We ran DFT-HSE06 on a cadmium dopant on a tantalum site (Cd_Ta) in beta-ditantalum nitride (1 out of 18) and found that its N(E) within ~0.4 eV of EF is 0.260 states/eV per atom.
We ran WC on Sb substituting for Sn in La5AuSn2 [Pbam] (12.5% Sb) and found that its N(E) within ~0.4 eV of EF is 1.076 states/eV per atom.
When the neutral gallium vacancy (V_Ga) (site 3 of 3) in tetragonal Y2Pt3ZnGa4 [P-4m2, no. 115] (cell size N_atoms = 30) is calculated with BEEF-vdW, the N(E) within ~0.4 eV of EF is 0.519 states/eV per atom.
We ran DFT-r2SCAN on the neutral nitrogen vacancy (V_N) in antiperovskite Co3PdN (cell size N_atoms = 40) and found that its N(E) within ~0.4 eV of EF is 0.646 states/eV per atom, its spin polarisation in the vicinity of the Fermi level is -76.38 %, its total spin moment per cell is 46.05 μ_B and its highest spin moment of any atom is 2.061 μ_B.
When orthorhombic Hf6Fe5Ni [Immm, no. 71] is calculated with DFT-PBEsol, the N(E) within ~0.4 eV of EF is 0.691 states/eV per atom.
We ran DFT-HSE06 on a neutral Zr-on-Ni antisite (10-fold site) in ZrNi12 [I4/mmm] (26-atom cell) and found that its N(E) within ~0.4 eV of EF is 0.299 states/eV per atom, its spin polarisation in the vicinity of the Fermi level is 1.09 %, its total spin moment per cell is 15.71 μ_B and its highest spin moment of any atom is 1.084 μ_B.
When triclinic In2PSb [P-1, no. 2] is calculated with HSEsol, the N(E) within ~0.4 eV of EF is 0.254 states/eV per atom.
When Hg substituting for Al in PtPdAl [Pnma] (1 in 8) is calculated with r2SCAN+SOC, the N(E) within ~0.4 eV of EF is 0.343 states/eV per atom.
We ran DFT-PBEsol on a neutral Cu-on-Zn antisite in AuCu2Zn [P4/mmm] (32-atom cell) and found that its N(E) within ~0.4 eV of EF is 0.301 states/eV per atom.
We ran r2SCAN+SOC on a neutral Mg-on-Sr antisite in Sr2MgGa3Sn4 [P-4m2] (30-atom cell) and found that its N(E) within ~0.4 eV of EF is 0.344 states/eV per atom.
When an aluminum dopant on a cobalt site (Al_Co) in tetragonal Zr4CoP [P4/mcc, no. 124] (1 out of 4) is calculated with DFT-PBEsol, the N(E) within ~0.4 eV of EF is 0.965 states/eV per atom.
When a beryllium dopant on an aluminum site (Be_Al) in NiAs-type aluminum arsenide [P63/mmc, no. 194] (1 out of 18) is calculated with DFT-r2SCAN, the N(E) within ~0.4 eV of EF is 0.240 states/eV per atom.
We ran revTPSS on neutral rhodium on the iridium site (Rh_Ir) in rhombohedral Ca2IrRh3 [R-3m, no. 166] (cell size N_atoms = 24) and found that its N(E) within ~0.4 eV of EF is 1.002 states/eV per atom.
As measured, V2O3 (R-3c) has an ordered moment of 1.2 μB (for V). When karelianite (vanadium sesquioxide) is calculated with DFT (LDA), the N(E) within ~0.4 eV of EF is 0.827 states/eV per atom, the spin polarisation in the vicinity of the Fermi level is 46.84 % and the highest spin moment of any atom is 1.108 μ_B.
When a gallium dopant on a silicon site (Ga_Si) (site 1 of 3) in trigonal Nb2W3Si3C8 [P3m1, no. 156] (16.7% Ga-doped) is calculated with DFT-r2SCAN, the N(E) within ~0.4 eV of EF is 0.417 states/eV per atom.
When the neutral aluminum vacancy (V_Al) (5-fold site) in tetragonal Ba2In5Al3 [P-4m2, no. 115] (cell size N_atoms = 30) is calculated with DFT (LDA), the N(E) within ~0.4 eV of EF is 0.361 states/eV per atom.
We ran HSE06+D3(BJ) on a tellurium dopant on a sulfur site (Te_S) (next to 3 Hf) in trigonal HfTaS2Se2 [P3m1, no. 156] (1 out of 8) and found that its N(E) within ~0.4 eV of EF is 0.287 states/eV per atom.
When an aluminum dopant on a germanium site (Al_Ge) (next to 3 Ir and 6 Mg) in hexagonal MgIrGe [P-62m, no. 189] (1 out of 9) is calculated with DFT (LDA), the N(E) within ~0.4 eV of EF is 0.336 states/eV per atom.
We ran r2SCAN+rVV10 on a tin dopant on a cobalt site (Sn_Co) in cubic MnCo2Ge [Fm-3m, no. 225] (1 out of 16) and found that its N(E) within ~0.4 eV of EF is 0.316 states/eV per atom, its spin polarisation in the vicinity of the Fermi level is 38.39 %, its total spin moment per cell is 44.67 μ_B and its highest spin moment of any atom is 3.439 μ_B.
We ran DFT-r2SCAN on a neutral nitrogen interstitial (N_i) in trigonal Hf6O [P-31m, no. 162] (cell size N_atoms = 28) and found that its N(E) within ~0.4 eV of EF is 0.537 states/eV per atom.
We ran r2SCAN+D4 on monoclinic Au2AgTe4 [C2/c, no. 15] and found that its N(E) within ~0.4 eV of EF is 0.388 states/eV per atom.
When a bismuth dopant on a selenium site (Bi_Se) (next to 3 Ta) in trigonal TaMoS3Se [P3m1, no. 156] (1 out of 6) is calculated with rev-vdW-DF2, the N(E) within ~0.4 eV of EF is 0.349 states/eV per atom.
We ran DFT-PBEsol on a germanium dopant on a palladium site (Ge_Pd) (4-fold site) in trigonal palladium silicide [P31m, no. 157] (1 out of 18) and found that its N(E) within ~0.4 eV of EF is 0.230 states/eV per atom.
When tetragonal Co4Pt5Ni [P4/mmm, no. 123] is calculated with DFT (LDA), the N(E) within ~0.4 eV of EF is 1.340 states/eV per atom, the spin polarisation in the vicinity of the Fermi level is -43.19 % and the highest spin moment of any atom is 1.814 μ_B.
We ran DFT-PBEsol on an arsenic dopant on a germanium site (As_Ge) (next to 2 Ge and 2 Sn) in tetragonal SnGe4C [I-4m2, no. 119] (1 out of 20) and found that its N(E) within ~0.4 eV of EF is 0.226 states/eV per atom.
When a neutral O interstitial in Ca5Mg [P4/mmm] (24-atom cell) is calculated with DFT (LDA), the N(E) within ~0.4 eV of EF is 1.050 states/eV per atom.
We ran MS-PBEl on Nb substituting for Zr (13-fold site) in Zr3AgZn2 [P4/mmm] (1 in 12) and found that its N(E) within ~0.4 eV of EF is 0.871 states/eV per atom.
We ran DFT-r2SCAN on a neutral nitrogen interstitial (N_i) in trigonal Sr2Cu3Al6 [P31m, no. 157] (cell size N_atoms = 33) and found that its N(E) within ~0.4 eV of EF is 0.396 states/eV per atom.
We ran MS-B86bl on Zr2TiC [P-6m2] (remark: doubtful: the average over energy may be far from the value at the Fermi level itself, and can even change the other way) and found that its N(E) within ~0.4 eV of EF is 0.814 states/eV per atom.
When the neutral tantalum vacancy (V_Ta) in hexagonal Ta2BP [P63/mmc, no. 194] (cell size N_atoms = 32) is calculated with HSE03, the N(E) within ~0.4 eV of EF is 0.279 states/eV per atom.
We ran DFT-r2SCAN on a neutral Ti-on-Mg antisite in MgTi3Co4 [R-3m] (32-atom cell) and found that its N(E) within ~0.4 eV of EF is 0.410 states/eV per atom, its spin polarisation in the vicinity of the Fermi level is 73.87 %, its total spin moment per cell is 10.08 μ_B and its highest spin moment of any atom is 1.233 μ_B.
When a boron dopant on a carbon site (B_C) in trigonal Mo2PtC [P-3m1, no. 164] (1 out of 9) is calculated with r2SCAN+SOC, the N(E) within ~0.4 eV of EF is 0.667 states/eV per atom.